| compound | system | functional | remark | result |
|---|---|---|---|---|
| unsupported (-111) nanosheet comprising 6 cationic layers of m-HfO2 (P21/c) | yttrium doping in the innermost layers, 2 Y in place of Hf plus 1 O vacancy per 44 Å², bare surfaces | r2SCAN+rVV10 | not checked against measurements | mean effective coordination number of Y 6.4; mean bond length of Y 2.262 Å; mean Bader charge of Y 2.24 e; shortest distance from Y to Y 3.54 Å; shortest distance from Y to O vacancy 1.94 Å; mean change in the bond vectors far from the dopants 0.06 Å |
| CH3C(C)(CH3)NH2 adsorbed on W(110) | - | rev-vdW-DF2 | - | net Bader charge on the adsorbate -0.94 e; work function change on adsorption (one adsorbate per 1.14 nm²) -0.94 eV; highest harmonic wavenumber of the adsorbate 3430 cm-1 |
| Sb atom dissolved interstitially in amorphous La2O3 | charge state 0, averaged over the lowest-energy site in each cell | PBEsol on r2SCAN geometries | not checked against measurements; a learned potential made the glass; the glass settled further in some cells; this method may prefer other sites | solution energy (against bulk Sb) 0.66 eV; solution energy (against a free Sb atom) -2.44 eV |
| Hf(HF)(NH)F on Hf/N-terminated HfN(100) | - | r2SCAN+rVV10//rev-vdW-DF2 | the same calculation in rev-vdW-DF2 missed its lab check; some starts fell apart, so it may be short-lived | formation energy (against Hf(s), HF(g), NH3(g) and H2(g)) -4.36 eV |
| hydroxylated monoclinic HfO2(-111), with 2.3 terminal OH, 2.3 bridging OH and 2.3 H2O per nm² | one impact of a neutral 25 eV Ar atom, θ_i = 0°, b = 1.16 Å from H at +0.2 Å and 1.18 Å from O at −0.3 Å relative to the top, T_slab = 0 K, at max force on the projectile | PBEsol on r2SCAN geometries | not checked against measurements; one trajectory, not a mean | potential energy (relative to the slab at rest and the projectile far away) 15.39 eV |
| bilayer of ZrSSe (S-Zr-Se from the bottom) in AbC AcB stacking | sites labeled bottom to top, uppercase for anions and lowercase for cations | optB86b-vdW | not checked against measurements | electrostatic potential step (vacuum above minus below) 7.0 mV; interlayer shear mode of rigid layers 14.3 cm-1; interlayer breathing mode of rigid layers 34.0 cm-1 |
| Ge–Si bond cleavage in Ge(SiH3)(OH)2-SiH3 (a cluster model of SiGe) by OH⁻ in aqueous solution | 1 further explicit water, etchant at 1 mol/L, associative path | PBE0-D3(BJ)/SMD//B3LYP-D4 | this method missed its lab check; with so few waters the separated reactants lie too high, so the etchant seems too reactive | Gibbs energy of the reactant complex relative to the separated reactants (25 °C) -14.1 kJ/mol; Gibbs energy of the first transition state relative to the separated reactants (Ge-O forms and H transfer, 25 °C) 10.8 kJ/mol; Gibbs energy of the first intermediate relative to the separated reactants (adduct, 25 °C) 6.0 kJ/mol; Gibbs energy of the second transition state relative to the separated reactants (Ge-Si breaks, 25 °C) 50.8 kJ/mol; Gibbs energy of the second intermediate relative to the separated reactants (with the bond broken and a new group on the center, 25 °C) 40.3 kJ/mol; Gibbs energy of the third transition state relative to the separated reactants (H transfer, 25 °C) 47.4 kJ/mol |
| wurtzite-type AlN with iron substituted on 25% of the cation sites | zero pressure, one Al36Fe12N48 SQS | r2SCAN | an electronic state is unsure | longitudinal sound speed along c at open circuit 9.80 km/s |
| adsorbate-free 4H-SiC(11-20) surface | C atom (bonded to 3 H and N; the higher in binding energy of 2 such) of intact adsorbed SiMe3(NMe2), adsorbed at a surface density of 0.93 × 10¹⁴ per cm² | PBEsol ΔSCF on r2SCAN+rVV10 geometries | its lab check passed, but had no case like this; at best metastable, as a reacted form is lower | core-level C 1s binding energy (from the vacuum level of the adsorbate-free surface, calibrated to one measured line) 291.22 eV; core-level C 1s binding-energy shift (relative to the substrate's own line) 3.12 eV |
| single Cu adatom on Al(111) with Si in a quarter of its top layer | - | transition-state theory on PBEsol with r2SCAN+rVV10's prefactor | not checked against measurements; the adatom is metastable, as it's lower once it enters or rearranges the surface; it's partly embedded in the top layer; the added element's arrangement is assumed; the prefactor is assumed, and may be tenfold off | rate per path of exchange with a surface atom (25 °C) 4.9e+10 s⁻¹; rate per path of exchange with a surface atom (100 °C) 1.2e+11 s⁻¹ |
| one Nb atom on free-standing graphene with a divacancy rebuilt as three pentagons and three heptagons | where it lands | r2SCAN+rVV10 | this method missed its lab check | distance from the sheet's mid-plane 1.53 Å |
| GaAs | C atom occupying an As lattice site paired with a missing As atom, M_tot = 0 μ_B at q = +2, M_tot = 1 μ_B at q = +1 | DD-r2SCAN | one charge is never the lowest (negative U) | mass-weighted displacement ΔQ between the charge states (+2/+1) 5.43 amu^½ Å; largest displacement of an atom between the charge states (+2/+1) 0.55 Å |
| Si | substitutional B atom paired with a substitutional Pt atom, M_tot = 0 μ_B at q = +1, M_tot = 1 μ_B at q = 0 | DD-r2SCAN | - | transition level above valence band (+1/0) 0.27 eV; transition level below conduction band (+1/0) 0.88 eV |
| amorphous InGaZnO4 (cooled at 3 K/ps) | O atom (bonded to 1 In, 1 Ga and 1 Zn; 3.05 Å from the defect) at an O vacancy with one H 2.4 Å away (charge -1; as H on metal; the missing O was bonded to 2 Ga and 1 Zn; the metals nearest to the vacant site are Zn at 1.4 Å, Ga at 1.4 Å, Ga at 2.0 Å, Zn at 3.4 Å and Zn at 3.7 Å) | HSE06 on r2SCAN geometries | such values missed their lab check; a learned potential made the glass; it may ionize in a larger cell; metals trap two of the electrons, and in HSE06 such forms are almost never as stable as charge +1 | quadrupole coupling C_Q of ¹⁷O 3.57 MHz |
| Ag at the coincidence interface of Mo(110) with Si-terminated 3C-SiC(111) | one solute atom per 0.84 nm², matched at 6:5 surface cells, rotated by 19.5°, SiC strained by 2.3% and 0.2% | RPBE | the same calculation in r2SCAN missed its lab check; an idealized interface, with no sites tried inside the SiC; includes a transfer of charge that parted faces wouldn't have | Rice-Wang change in the work of separation per solute atom (negative if embrittling) (solute on the SiC fracture surface) -1.38 eV |
| reaction Ru(acac)2(CO)2* → Ru(CH3C(O)CC(CH3)O)(acac)(CO)2* + H* on Al-terminated RuAl(100) precovered with 14.9 Al per nm² | 1.61 nm² cell, acac: acetylacetonate | RPBE//rev-vdW-DF2 | the program warned about an electronic state; an adsorbed state may be short-lived; the layer is metastable; the reactant is unbound in this method, so this means little | activation barrier from the adsorbed reactant 1.68 eV |
| Si dangling bond (backed by two Si and one O) with added O near the interface of SiO2 on Si0.75Ge0.25(001) strained to Si | 0.8 Å deep in Si0.75Ge0.25, measured from interface 2 | HISS | one site in one model; the site was built around H, so may be tight; a lower structure may be missing; the passivant also bonds to other atoms; not checked against measurements | passivation reaction energy (negative if exothermic) exchanging atoms with O2 molecules (Fermi level at mid-gap of Si0.75Ge0.25) -3.43 eV; passivation reaction energy (negative if exothermic) from H2O, releasing H2 (Fermi level at mid-gap of Si0.75Ge0.25) -0.67 eV |
| the reaction HCOOH* → COOH* + H* on Ru(10-15) precovered with 1.2 dmpd per nm² | 1.69 nm² cell, dmpd: 2,4-dimethylpentadienyl | harmonic transition-state theory on RPBE//rev-vdW-DF2 | - | log10 of the forward rate constant in s⁻¹ (200 °C) 11.5; log10 of the forward rate constant in s⁻¹ (300 °C) 11.8; log10 of the forward rate constant in s⁻¹ (400 °C) 12.1; log10 of the backward rate constant in s⁻¹ (300 °C, per site at unit coverages) 5.2 |
| N vacancy close to the Si3N4/Al0.25Ga0.75N interface for the two polar orientations of Al0.25Ga0.75N | 1.8 Å into the amorphous Si3N4 from interface 2, the N face, (000-1), of Al0.25Ga0.75N against Si3N4, total charge +2, reaction: H in the N vacancy → the vacancy + H on a nearby anion | HSE06 | one path at one site in one model; not checked against measurements | forward barrier 3.13 eV; reverse barrier 1.35 eV; reaction energy (final less initial state) 1.77 eV |
| h-BN | Be atom occupying a B lattice site paired with a Si atom occupying a B lattice site, at the experimental lattice parameters, charge state 0 | r2SCAN | - | Bader charge of N (one atom 0.9 Å from the defect's centre) -2.28 e; Bader charge of N (mean over 2 atoms 2.0 Å from the defect's centre) -2.25 e; Bader charge of B (mean over 2 atoms 2.3 Å from the defect's centre) 2.23 e; Bader charge of N (one atom 2.7 Å from the defect's centre) -2.29 e; Bader charge of B (one atom 2.8 Å from the defect's centre) 2.22 e; Bader charge of N (mean over 2 atoms 2.8 Å from the defect's centre) -2.25 e |
| GaN | As atom occupying a N lattice site paired with a B atom occupying a Ga lattice site, charge +1, spin 1/2, about Cs symmetry, nucleus: Ga with 3 N at 1.92 to 1.93 Å and 1 As at 2.31 Å, 2.31 Å from the atom with the most spin, mean of 2 alike | DD-PBE0 on HSE06 geometries | the isotropic part lacks core polarization | isotropic ⁶⁹Ga hyperfine coupling a -33.1 MHz; axial ⁶⁹Ga hyperfine coupling b (A∥ = a + 2b) 4.60 MHz |
| gas-phase protonolysis TS for RuCl4 + N2H4 → Ru(NH2NH)Cl3 + HCl | on the singlet potential energy surface | ωB97X-D3(BJ) | spin-contaminated | H-Cl distance (forming bond) 1.46 Å; H-Cl Mayer bond order (forming bond) 0.66 |
| the reaction Ir(hfac)(CO)2(g) + 5/2 O3(g) → Ir(s) + CF3CHO(g) + 3/2 CF2O(g) + 1/2 CO2(g) + 3 CO(g) + 5/2 O2(g) | hfac: hexafluoroacetylacetonate | CCSD(T) with measured sublimation enthalpies | - | reaction enthalpy at 298 K -7.17 eV |
| wet-etch cleavage of the Si-C bond of SiF3-CH2F by F⁻ in water (cluster stand-in for an as-deposited or plasma-exposed low-k film) | 3 additional explicit water molecules, 1 M etchant, associative mechanism | ωB97M-V/SMD//B3LYP-D4 | this method missed its lab check; no saddle was found, so a constrained structure stands in for it | Gibbs energy of the first transition state relative to the separated reactants (Si-F forms, 25 °C) 30.4 kJ/mol |